crystal, system, theory, remark, initial-state oxygen 1s core-electron binding energy minus its mean value in the film without defects [eV], "O 1s binding energy shift without final-state effects, relative to the same atom in the absence of the defect [eV]"
"a-InGaZnO₄ (low density, 4.75 g/cc)", "O atom (bonded to 2 In and 1 Zn; 3.98 Å from the defect) at an O vacancy (charge +2; the missing O was bonded to 2 In, 1 Ga and 1 Zn; nearest metals Ga at 2.1 Å, In at 2.2 Å, In at 2.7 Å, Zn at 2.9 Å and Ga at 3.1 Å)", r²SCAN, "not checked against measurements; a learned potential made the glass; includes a lasting rearrangement of the glass; without the cell's charged background, about 0.2 eV higher per unit of positive charge; with the core hole its sign may differ", 0.16, 0.30